DFT results

[GGA-PBEsol] Ni5Pt4(100) (space group I4/mmm), 3.9 Å film: specific surface energy = 2.50 J m⁻²
[HSE] Ni5Pd2Fe (space group Pbam) (remark: doubtful: the cell isn't fully relaxed): electronic DOS in a window of about ±0.4 eV centered on the Fermi energy = 0.326 states/eV per atom, spin polarization near the Fermi level = -44.79 %, maximum spin magnetic moment on a single atom = 3.620 μ_B
[GGA-PBEsol] SnY4Te4 (space group C2/m), cadmium incorporated on the yttrium sublattice (Cd_Y) (next to 1 Sn and 5 Te), 4.17% Cd: electronic DOS in a window of about ±0.4 eV centered on the Fermi energy = 0.203 states/eV per atom
[r²SCAN] NbScO4(100) (space group C2/m), 12.3 Å film: VBM depth below vacuum = 7.84 eV
[r2SCAN+rVV10] IrRu5Ti6 (space group Immm), scandium incorporated on the titanium sublattice (Sc_Ti) (next to 2 Ir and 6 Ru), 1 in 12 (remark: doubtful: it includes the strain energy of another functional's geometry): ΔE_sub = 0.04 eV
[GGA-PBEsol] Al3CuLiNiY3 (space group P-62c): electronic DOS in a window of about ±0.4 eV centered on the Fermi energy = 0.792 states/eV per atom, mixing energy relative to Y3NiCu2Al3 and Y3NiLi2Al3 in the P-62m structure = 7.754 meV/atom
[r²SCAN] In2Au3Pd (space group C2/m), cadmium incorporated on the gold sublattice (Cd_Au) (next to 8 Au, 3 In and 1 Pd), 1 in 18: change in cell volume per atom = 0.193 %
[PET-OMat-S (machine-learned potential)] Pb5STe4 (space group C2/m): ΔEf = -0.43 eV atom⁻¹